According to DFT (r2SCAN), HfPd₅P (No. 123) has a principal component of the electric field gradient at the hafnium site of -0.43 ×10²¹ V/m², an electric field gradient asymmetry η at the hafnium nucleus of 0.00, an abs(C_Q) for Hf of 34.9 MHz, a highest nuclear quadrupole resonance frequency of hafnium of 7.47 MHz, a principal component of the electric field gradient at the phosphorus site of 3.27 ×10²¹ V/m² and an electric field gradient asymmetry η at the phosphorus nucleus of 0.00. According to DFT (r2SCAN), BaCuTe₂S₄ (No. 121) has a principal component of the electric field gradient at the barium site of -5.22 ×10²¹ V/m², an electric field gradient asymmetry η at the barium nucleus of 0.00, an abs(C_Q) for Ba of 29.8 MHz, a highest nuclear quadrupole resonance frequency of barium of 14.9 MHz, a principal component of the electric field gradient at the copper site of -1.57 ×10²¹ V/m² and an electric field gradient asymmetry η at the copper nucleus of 0.00. At the r2SCAN+rVV10 level, C₁₂H₁₈F₁₂FeN₆Sb₂ (No. 148) shows a principal component of the electric field gradient at the iron site of 0.173 ×10²¹ V/m², an electric field gradient asymmetry η at the iron nucleus of 0.00, a principal component of the electric field gradient at the antimony site of -0.28 ×10²¹ V/m², an electric field gradient asymmetry η at the antimony nucleus of 0.00, an abs(C_Q) for Sb of 3.66 MHz and a highest nuclear quadrupole resonance frequency of antimony of 1.10 MHz. According to r2SCAN+U, Na₃GdMn₃O₃(AsO₄)₃ (No. 176) has a principal component of the electric field gradient at the arsenic site of -7.33 ×10²¹ V/m², an electric field gradient asymmetry η at the arsenic nucleus of 0.03, an abs(C_Q) for As of 55.2 MHz and a highest nuclear quadrupole resonance frequency of arsenic of 27.6 MHz.